At the r2SCAN meta-GGA level, Si on Hf's site next to Zr on Hf's site in monoclinic HfO2 [P21/c] (charge 0) (remark: such values missed their lab check, which had only other elements) shows a Hf 4f binding energy shift relative to defect-free bulk in the initial-state approximation (single atom 3.1 Å from the defect centre) of -0.26 eV, a Hf 4f binding energy shift relative to defect-free bulk in the initial-state approximation (single atom 4.1 Å from the defect centre) of -0.36 eV and a Hf 4f binding energy shift relative to defect-free bulk in the initial-state approximation (single atom 4.2 Å from the defect centre) of 0.29 eV.
According to r2SCAN meta-GGA, Ti on Hf's site next to a vacancy of Hf in HfSiO4 [I41/amd] (charge 0) (remark: such values missed their lab check, which had only other elements; the frozen core may make Hf's shifts 10 to 20% too large) has a Hf 4f binding energy shift relative to defect-free bulk in the initial-state approximation (single atom 4.5 Å from the defect centre) of -0.35 eV.